Calculated properties

BaIr2P2 (I4/mmm), neutral Ir-on-P antisite, 25-atom cell, from the pure elements
functional: DFT-PBEsol
E$_{form}$: 1.6 eV

MnP-type PdSi(100) surface (#62), 11.1 Å thin film
functional: DFT-PBE
remark: doubtful: it includes the strain energy of another functional's geometry
surface energy: 1.5 J/m2

KCdSb (P4/nmm)
functional: r2SCAN+D4
remark: doubtful: so small a gap may close between the k-points
computed band gap: 0.0 eV

GaAl5As6 (Cm), Si substituting for As (site 2 of 6), 1 in 18
functional: DFT-PBE
substitution energy: 1.9 eV

Cr$_{5}$P$_{4}$I$_{4}$ (#156), tellurium atom occupying an iodine lattice site (Te$_{I}$) (3-fold site), sublattice concentration 1/8
functional: DFT (LDA)
remark: doubtful: it includes the strain energy of another functional's geometry
substitution energy: 0.8 eV

In3GaN4 (P3m1), C substituting for N (site 2 of 4), 1 in 16
functional: DFT-PBEsol
computed E$_{LUMO}$ − E$_{HOMO}$: 0.000 eV

spinel FeCr2S4 (Fd-3m), neutral Fe vacancy, 28-atom cell, from the pure elements
functional: DFT-r2SCAN
E$_{form}$: 1.0 eV

NbSTe, sheet
functional: DFT-PBEsol
remark: doubtful: the average over energy may be far from the value at the Fermi level itself, and can even change the other way
D(E) averaged from about 0.4 eV below to about 0.4 eV above E$_{F}$: 0.766 states/eV per atom

BiSbSe$_{3}$ (#160), 2D sheet, 2L
functional: DFT-HSE06
computed smallest direct gap: 0.744 eV

hcp Al(10$\bar{1}$0) surface (#194), 9.8 Å thin film
functional: DFT-r2SCAN
surface energy: 0.9 J/m2
observed: Al (phase not stated): mean surface energy 1.08 J/m² (at melting point)

FeS (#62)
functional: DFT-PBE
enthalpy of formation: -0.3 eV atom⁻¹
observed: FeS (troilite, P-62c): formation enthalpy -100 kJ/mol, or -0.5182 eV/atom (298.15 K)

Co$_{4}$SbAs$_{3}$S$_{4}$ (#146)
functional: DFT-PBEsol
volume: 14 Å³ per atom

zinc-blende SiGe (F-43m)
functional: DFT-r2SCAN
volume: 21 Å³ per atom

Al$_{2}$BP$_{3}$(100) surface (#119), 3.6 Å thin film
functional: DFT-PBEsol
⟨d$_{NN}$⟩: 2.108 Å
film thickness t from the outermost nuclear positions: 3.607 Å
closest atom–atom distance: 1.903 Å

GaAlBi$_{2}$ (#115)
functional: DFT-PBE
computed E$_{LUMO}$ − E$_{HOMO}$: 0.000 eV

rock-salt PbSe (#225), iodine atom occupying a selenium lattice site (I$_{Se}$), 6.25% I doping
functional: PW91
computed largest energy gap near the Fermi level: 0.360 eV
computed E$_{LUMO}$ − E$_{HOMO}$: 0.000 eV
observed: undoped PbSe (NaCl type, Fm-3m): band gap 0.26 eV (at L)

InGa$_{2}$AlSb$_{4}$(11$\bar{2}$0) surface (#160), 6.6 Å thin film
functional: DFT-PBE
electron affinity χ: 4.5 eV

L10 NiMn (P4/mmm)
functional: DFT-r2SCAN
magnetization M: 2.4 μB per atom

Nb4Se5S3, sheet
functional: DFT-PBE
E$_{vac}$ − E$_{F}$: 5.7 eV

Ni$_{3}$Sn(0001) surface (#194), 4.2 Å thin film
functional: DFT-PBE
remark: doubtful: it includes the strain energy of another functional's geometry
surface energy: 1.3 J/m2

Ge$_{4}$SeS$_{3}$ (#160)
functional: GLLB-SC
directionally averaged hole effective mass (harmonic mean): 0.173 m_e

WSiC$_{2}$ (#156), niobium atom occupying a tungsten lattice site (Nb$_{W}$) (site 1 of 2), sublattice concentration 1/8
functional: DFT-PBEsol
unit cell dimension a: 3.111 Å
unit cell dimension c: 11.02 Å
doped-site bond distance d$_{avg}$, averaged over the 4 nearest neighbours: 2.094 Å
lattice volume change on a per-atom basis: 0.775 %

ZrTiN2Cl2 (P2/m)
functional: HSEsol
computed band gap: 1.9 eV

HfZrSi$_{2}$(010) surface (#11), 7.6 Å thin film
functional: DFT-PBE
⟨d$_{NN}$⟩: 2.553 Å
film thickness t from the outermost nuclear positions: 5.834 Å
closest atom–atom distance: 2.417 Å

LaYO$_{3}$ (#156), lead atom occupying an yttrium lattice site (Pb$_{Y}$), sublattice concentration 1/6
functional: vdW-DF-cx
net spin magnetization integrated over the cell: 1 μ_B
maximum spin magnetic moment on a single atom: 0.219 μ_B

HfZrN$_{2}$ (#123)
functional: DFT (LDA)
Debye temperature from elastic constants: 588.4 K

Mg$_{17}$La$_{2}$ (#194), zinc atom occupying a magnesium lattice site (Zn$_{Mg}$) (12-fold site), sublattice concentration 1/34
functional: DFT-PBE
substitution energy: -0.2 eV

Sr2ZrTiO6 (I4/m), neutral Ti-on-Zr antisite, 40-atom cell
functional: DFT-PBEsol
average outward relaxation of the first-neighbor shell around the defect: -0.090 Å
greatest distance moved by any host atom: 0.134 Å

TaNbP$_{2}$(110) surface (#25), 10.5 Å thin film
functional: DFT-PBEsol
computed band gap: 0.0 eV

Hf$_{2}$ZrS$_{3}$Se$_{3}$, 2D sheet
functional: DFT-HSE06
electron affinity χ: 4.9 eV

PtZnAl$_{4}$(100) surface (#97), 9.2 Å thin film
functional: DFT (LDA)
⟨d$_{NN}$⟩: 2.504 Å
film thickness t from the outermost nuclear positions: 7.495 Å
closest atom–atom distance: 2.459 Å

Sn2GeSSe5, In substituting for Sn (next to 2 S and 4 Se) in a sheet, 16.7% In
functional: DFT-HSE06
remark: doubtful
net spin magnetization integrated over the cell: 1 μ_B